Calculated properties

When the cubic ZnSe(110)/orthorhombic Bi2MoO6(100) heterojunction is calculated with r2SCAN+rVV10 with HSE06 band edges, the valence offset (film less substrate) is 2.36 eV and the conduction offset (film less substrate) is 1.66 eV. We ran r2SCAN+rVV10 with HSE06 band edges on the hexagonal InGaO3(0001)/TiO2(110) [P42/mnm] heterojunction and found that its valence offset (film less substrate) is -0.375 eV and its conduction offset (film less substrate) is -0.453 eV. When the tetragonal Cs2HgO2(001)/tetragonal SnO2(100) heterojunction is calculated with r2SCAN+rVV10 with HSE06 band edges, the valence offset (film less substrate) is 2.59 eV and the conduction offset (film less substrate) is 3.14 eV. We ran r2SCAN+rVV10 with HSE06 band edges on the cubic CoCr2O4(110)/cubic InAs(110) heterojunction and found that its valence offset (film less substrate) is -1.46 eV and its conduction offset (film less substrate) is 2.10 eV. We ran r2SCAN+rVV10 with HSE06 band edges on the orthorhombic Ba2In2O5(100)/tetragonal CdSiAs2(101) heterojunction and found that its valence offset (film less substrate) is -0.468 eV and its conduction offset (film less substrate) is 0.258 eV. We ran r2SCAN+rVV10 with HSE06 band edges on the tetragonal CdGeAs2(101)/defect chalcopyrite ZnIn2Te4(100) heterojunction and found that its valence offset (film less substrate) is 0.0454 eV and its conduction offset (film less substrate) is -0.947 eV. We ran r2SCAN+rVV10 with HSE06 band edges on the pyrite-type PtAs2(110)/hexagonal WSe2(0001) heterojunction, coincidence cell 2 and found that its valence offset (film less substrate) is -0.0818 eV and its conduction offset (film less substrate) is -0.782 eV. When the monoclinic PbTi3O7(001)/hexagonal Si3N4(0001) heterojunction is calculated with r2SCAN+rVV10 with HSE06 band edges, the valence offset (film less substrate) is -1.54 eV and the conduction offset (film less substrate) is -4.05 eV. When the rhombohedral Bi2Te2Se(0001)/cubic Si(100) heterojunction, coincidence cell 4 is calculated with r2SCAN+rVV10 with HSE06 band edges, the valence offset (film less substrate) is -0.283 eV and the conduction offset (film less substrate) is -1.10 eV. We ran r2SCAN+rVV10 with HSE06 band edges on the rhombohedral RbLuS2(0001)/cubic ZnS(111)A heterojunction and found that its valence offset (film less substrate) is 3.08 eV and its conduction offset (film less substrate) is 2.90 eV. When the orthorhombic GeS(100)/trigonal Ag2BaS2(0001) heterojunction is calculated with r2SCAN+rVV10 with HSE06 band edges, the valence offset (film less substrate) is 0.0532 eV and the conduction offset (film less substrate) is -0.245 eV. We ran r2SCAN+rVV10 with HSE06 band edges on the cubic CeO2(111)/wurtz-stannite Cu2MgSiSe4(010) heterojunction and found that its valence offset (film less substrate) is -1.93 eV and its conduction offset (film less substrate) is -0.567 eV. When the hexagonal Li3As(0001)/hexagonal Si3N4(10-10) heterojunction is calculated with r2SCAN+rVV10 with HSE06 band edges, the valence offset (film less substrate) is 1.48 eV and the conduction offset (film less substrate) is -3.22 eV. When the chalcopyrite CuInTe2(110)/rhombohedral In5Cl9(01-12) heterojunction is calculated with r2SCAN+rVV10 with HSE06 band edges, the valence offset (film less substrate) is 2.72 eV and the conduction offset (film less substrate) is -0.128 eV. We ran r2SCAN+rVV10 with HSE06 band edges on the cubic LiBr(100)/cubic BaO(100) heterojunction, coincidence cell 2 and found that its valence offset (film less substrate) is -1.76 eV and its conduction offset (film less substrate) is 1.15 eV. When the rhombohedral MnTiO3(0001)/rhombohedral TlBiTe2(0001) heterojunction is calculated with r2SCAN+rVV10 with HSE06 band edges, the valence offset (film less substrate) is -1.34 eV and the conduction offset (film less substrate) is 1.82 eV. When the cubic BP(110)/hexagonal BeO(11-20) heterojunction is calculated with r2SCAN+rVV10 with HSE06 band edges, the valence offset (film less substrate) is 2.73 eV and the conduction offset (film less substrate) is -4.91 eV. We ran r2SCAN+rVV10 with HSE06 band edges on Cmcm Ta3N5(001) on R3m InSe(0001) and found that its valence offset (film less substrate) is 0.663 eV and its conduction offset (film less substrate) is 1.77 eV. We ran r2SCAN+rVV10 with HSE06 band edges on the cubic CaS(100)/tetragonal SrTiN2(001) heterojunction and found that its valence offset (film less substrate) is -0.0510 eV and its conduction offset (film less substrate) is 1.43 eV. We ran r2SCAN+rVV10 with HSE06 band edges on the SiO2(001) [P43212]/kesterite-type Cu2ZnSnS4(001) heterojunction and found that its valence offset (film less substrate) is -3.37 eV and its conduction offset (film less substrate) is 2.89 eV. We ran r2SCAN+rVV10 with HSE06 band edges on the tetragonal AgGaS2(101)/α-Ge3N4(10-10) heterojunction and found that its valence offset (film less substrate) is 0.317 eV and its conduction offset (film less substrate) is -1.23 eV. When the rhombohedral Ga2O3(01-12)/pyroxene-type BiGaO3(001) heterojunction is calculated with r2SCAN+rVV10 with HSE06 band edges, the valence offset (film less substrate) is -2.62 eV and the conduction offset (film less substrate) is -0.922 eV. We ran r2SCAN+rVV10 with HSE06 band edges on the orthorhombic Ge2ON2(100)/rhombohedral InF3(01-12) heterojunction and found that its valence offset (film less substrate) is 2.87 eV and its conduction offset (film less substrate) is 0.887 eV. When the monoclinic Nb2O5(100)/tetragonal CuInSe2(101) heterojunction is calculated with r2SCAN+rVV10 with HSE06 band edges, the valence offset (film less substrate) is -3.27 eV and the conduction offset (film less substrate) is 0.0999 eV.